{"formula": "bare Mo(110) surface", "case": "reaction MoCl5 → MoCl4* + Cl* at a full inhibitor layer of butyltrihydroxysilane (bound by Si(nBu)(OH)3 → SiC4H11O3* + ½ H2; 5.2 per nm²), less one molecule per cell,, 1.54 nm² surface unit cell, gas-phase pressure of 10 Pa", "xc": "transition-state theory on optB88-vdW//r2SCAN+rVV10", "remark": "not checked against measurements; each molecule is taken to wait as the bound ion; from a constrained structure, not a true saddle; the reference layer relaxed to a lower form; the top is only an upper limit; the top may be a constrained point on the way into the layer; with estimated vibrations", "base-10 logarithm of the reverse rate coefficient in s⁻¹ at 400 °C": 5.7}
{"formula": "bare Ru(0001) surface", "case": "reaction MoO2(acac)2 → C10H13MoO6* + H* (by C-H scission; MoO2(acac)2 = bis(acetylacetonato)dioxomolybdenum), 1.57 nm² surface unit cell, gas-phase pressure of 10 Pa", "xc": "transition-state theory on rev-vdW-DF2//r2SCAN+rVV10", "remark": "this method missed its lab check on sticking probabilities; a structure isn't fully relaxed", "base-10 logarithm of the reverse rate coefficient in s⁻¹ at 250 °C": 5.1, "base-10 logarithm of the reactive sticking coefficient, 250 °C": 0.0}